HfMoCSi in R3m, rhombohedral by r2SCAN → formation energy -0.42 eV atom⁻¹